Computed values

formula; symmetry; method; remark; result
HfWTiN3; #164; PBEsol+DMFT; -; "largest long-lived d-shell local moment in the paramagnetic state 0.107 Bohr magnetons; largest equal-time local magnetic moment of any d shell 1.427 Bohr magnetons; effective mass enhancement 1.085"
NbVRh4Sn2; #65; PBEsol+DMFT; not the ground state; "largest long-lived d-shell local moment in the paramagnetic state 2.111 Bohr magnetons; largest equal-time local magnetic moment of any d shell 2.586 Bohr magnetons"